Computed values

When an isolated Fe atom adsorbed at the B-type ledge of Ti(0001) (triangular microfacet geometry) is calculated with transition-state theory on RPBE with PBEsol's prefactor (remark: the same calculation in r2SCAN+rVV10 missed its lab check on barriers; the adatom is metastable, as it's lower once it enters or rearranges the surface; functionals disagree on its spin), the k_terrace per path for hopping (T = 25 °C) is 1.1e+10 s⁻¹, the k_terrace per path for hopping (T = 100 °C) is 3.2e+10 s⁻¹ and the k_terrace per path for hopping (T = 250 °C) is 1.2e+11 s⁻¹.
We ran PBE0-D3(BJ)//ωB97X-D3(BJ) on e + WOCl4(pyridine) → WCl4(pyridine) + O⁻ (dissociative attachment, gas phase) (py: pyridine) (remark: not checked against measurements) and found that its thermochemical threshold E_th(0 K) is 4.26 eV.
When a SrZrO3-based perovskite alloy with 1 Zn on the Zr sublattice and 2 La on the Sr sublattice per 8 formula units (most favorable arrangement found, cell and ions relaxed, space group P1, referred to pseudo-cubic axes a ≤ b ≤ c) is calculated with PBEsol (remark: the same calculation in PBEsol on the r2SCAN+rVV10 structure missed its lab check), the electronic dielectric constant along a is 4.71, the high-frequency dielectric constant along b is 4.78 and the c-axis electronic dielectric constant is 4.76.
When an ordered monolayer of the phosphonic acid C6H2F5O3P (R-PO(OH)2 → RPO3H* + ½ H2, R = pentafluorophenyl) on bare Pt(111) substrate (molecules packed at 4.28 per nm², 2 to a cell) is calculated with rev-vdW-DF2 (remark: not checked against measurements), the average reaction energy per adsorbate (uncoated surface and gas as reference, negative = favourable) is -1.12 eV, the energy change per unit area on reaction of the gas with the uncoated surface (negative if energy is released) is -4.8 eV/nm² and the WF of the uncoated surface is 5.99 eV.